* Th2S3 (thorium sesquisulfide) (Pnma, orthorhombic): revTPSS E_f -2.0 eV per atom; vs experiment: formation enthalpy -1082.7 kJ/mol (298 K)